Within rev-vdW-DF2, the loss of one F atom from adsorbed CH₃F to the Ni/Si-terminated NiSi(111) surface, leaving CH₃* and F* (remark: a structure isn't fully relaxed) is found to have a carbon-fluorine distance in the activated complex (bond being broken) of 1.84 Å, a TS imaginary mode frequency with a frozen slab (absolute value) of 384 1/cm, a Q_ads^TS (Bader, net) of -0.40 e and a zero-point vibrational energy correction to the forward reaction barrier of -0.09 eV.

Within rev-vdW-DF2, the reaction CFCO* → CCO* + F* on Cu(111) is found to have a carbon-fluorine distance in the activated complex (bond being broken) of 1.78 Å, a TS imaginary mode frequency with a frozen slab (absolute value) of 393 1/cm, a Q_ads^TS (Bader, net) of -0.76 e and a zero-point vibrational energy correction to the forward reaction barrier of -0.02 eV.